Simulation summary

bare Al(110), recoil ejection of Al from the surface, kick along the outward normal to the Al atom, which has 11 Al-Al bonds to the surface and lies 1.28 Å below the highest atom, 0.90 nm² cell at 0 K, one trajectory after a recoil of 5.462 eV | r²SCAN molecular dynamics | force on aluminum directed back towards the surface at 8.59 fs 1.24 eV/Å | force on aluminum directed back towards the surface at 17.82 fs 0.77 eV/Å | force on aluminum directed back towards the surface at 25.88 fs 0.10 eV/Å | force on aluminum directed back towards the surface at 35.66 fs 0.21 eV/Å | force on aluminum directed back towards the surface at 43.9 fs 0.68 eV/Å | force on aluminum directed back towards the surface at 54.2 fs 1.06 eV/Å